- InGa$_{2}$Sb$_{3}$ (P3m1), pressure: 1.5 GPa: PET-MAD-S 1.6 (machine-learned potential) volume per atom 30.0 A^3/atom
- SiO2 (P6222): r²SCAN (remark: doubtful) harmonic average of the effective mass of holes over crystal directions 2.971 m₀
- indium phosphide: HSE06 calculated direct band gap 1.046 eV; vs expt.: band gap = 1.42 eV
- Hf$_{3}$SSe$_{5}$ (R3), biaxially strained by -0.5% in the (0001) plane: r2SCAN+D3(BJ) (remark: doubtful) harmonic average of the effective mass of holes over crystal directions 0.289 m₀
- Ba3Cr2WO9 (P63/mmc): PBE+U ΔH$_{f}$ -2.80 eV/atom
- ordered Mg$_{0.5}$Cd$_{0.5}$S$_{0.25}$Se$_{0.25}$Te$_{0.5}$ (Pmm2), biaxially strained by -0.5% in the (001) plane: PBEsol calculated direct band gap 1.030 eV
- NaCl-type tin monoselenide, +1.5% (001) biaxial strain, out-of-plane dimension fixed: revPBE calculated band gap 0.00 eV; vs expt.: unstrained SnSe (phase not stated): band gap = 0.9 eV (indirect, bulk)
- Mn$_{3}$S$_{2}$Se (I$\bar{4}$m2), nonmagnetic calculation: LAK near-Fermi-level density of states (DOS, window half-width ≈ 0.4 eV) 0.648 states/eV per atom
- CuAl$_{3}$ (Cmmm): PBE near-Fermi-level density of states (DOS, window half-width ≈ 0.2 eV) 0.347 states/eV per atom, mean Fermi speed 11.38 10⁵ m/s, VRH shear modulus G 39.98 GPa, Hill-averaged Young's modulus 104.9 GPa, Voigt-Reuss-Hill Poisson ratio ν$_{VRH}$ 0.312, longitudinal wave speed c$_{L}$ in a polycrystal 6.088 km/s
- Sn$_{3}$Se$_{2}$Te (Immm): PBEsol crystal density 6.361 g/cm^3, mean distance to the closest neighbouring atom 2.987 Å, lattice parameter a 4.286 Å, b 6.086 Å, lattice parameter c 12.85 Å, ⟨d$_{NN}$⟩ (Sn site, 6-fold coordination) 3.035 Å
- ordered Hf$_{0.25}$Zr$_{0.75}$O$_{2}$ (I$\bar{4}$2m), biaxially strained by -1.2% in the (001) plane: SevenNet-0 (machine-learned potential) strain energy 5.288 meV/atom, mean in-plane stress (negative in compression) -6.116 GPa
- YAu2Si2 (I4/mmm): BLYP near-Fermi-level density of states (DOS, window half-width ≈ 0.2 eV) 0.242 states/eV per atom
- SrTaO$_{2}$Se (P4/mmm): PW91 near-Fermi-level density of states (DOS, window half-width ≈ 0.2 eV) 0.309 states/eV per atom
- CeHf$_{3}$Si$_{4}$ (Pm), uniaxial strain ∥ [100]: +0.5%: SevenNet-l3i5 (machine-learned potential) strain energy 0.257 meV/atom, stress along the uniaxial loading direction (positive for tension) 0.891 GPa
- ordered GaAs$_{0.875}$P$_{0.125}$ (P3m1): PBEsol volume per atom 22.3 A^3/atom
- ordered W$_{0.5}$Mo$_{0.5}$Te$_{2}$ (P$\bar{6}$m2), biaxially strained by -1.5% in the (0001) plane: LDA harmonic average of the effective mass of holes over crystal directions 0.564 m₀
- ordered Mg$_{0.4}$Zn$_{0.6}$O (Imm2), biaxially strained by -1.5% in the (001) plane: PBEsol strain energy 1.784 meV/atom, mean in-plane stress (negative in compression) -1.561 GPa
- ZrSi$_{3}$C$_{4}$ (R3m): GFN1-xTB (tight binding) lowest ω$_{opt}$(Γ) (< 0 if imaginary) 68.27 cm^-1
- ReMoS$_{2}$Te$_{2}$ (P3m1): PBE+D3(BJ) ΔH$_{f}$ -0.33 eV/atom
- aluminum tantalate (P2/c): revPBE (remark: doubtful: it includes the strain energy of another functional's geometry) ΔH$_{f}$ -2.68 eV/atom
- hafnia (P4$_{2}$/nmc), -3.6% (001) biaxial strain, out-of-plane dimension fixed: MACE-MPA-0 (machine-learned potential) strain energy 59.07 meV/atom, mean in-plane stress (negative in compression) -25.27 GPa
- MgPdZn$_{2}$ (Fm$\bar{3}$m): PET-OMat-S (machine-learned potential) volume per atom 15.4 A^3/atom
- TiTa (P$\bar{6}$m2): PBEsol (remark: doubtful: it includes the strain energy of another functional's geometry) ΔH$_{f}$ 0.17 eV/atom
- ordered W$_{0.25}$Mo$_{0.75}$S$_{0.25}$Se$_{1.75}$, 2D sheet, +1% in-plane biaxial strain: GFN1-xTB (tight binding) strain energy 2.012 meV/atom, average in-plane stress σ$_{2D}$ (+ tensile, − compressive) 0.989 N/m